At the HSE06 on r²SCAN geometries level, an O atom (bonded to 2 In and 1 Ga; 3.25 Å from the defect) at an O vacancy (charge 0; the missing O was bonded to 2 In, 1 Ga and 1 Zn; nearest metals Ga at 1.4 Å, In at 2.0 Å, Zn at 2.5 Å, In at 2.7 Å and Zn at 3.2 Å) in InGaZnO4 in the amorphous phase (remark: such values missed their lab check; a learned potential made the glass) shows a ¹⁷O quadrupolar coupling constant C_Q of 6.12 MHz.